{"compound": "hexagonal SnCuZr", "space_group": "P63mc", "method": "r2SCAN", "average volume per atom [A^3/atom]": 18.8}